Calculated properties

compound; space group; functional; frequency ω of the strongest infrared-active mode [cm^-1]; IR intensity of the most intense mode [km/mol]; total infrared intensity [km/mol]; highest infrared-active longitudinal optical mode frequency [cm^-1]
Sr4GeP4; P-43n; r²SCAN+rVV10 and r²SCAN; 213; 1006; 4420; 359
FeTi(PO4)2; P21/m; r²SCAN+U and HSE06; 990; 2371; 12512; 1299
BaCaZnS₃ (barium calcium zinc sulfide); Cmcm; r²SCAN; 203; 618; 2055; 337
AuS (gold sulfide); C2/m; r²SCAN+rVV10 and r²SCAN; 326; 147; 160; 346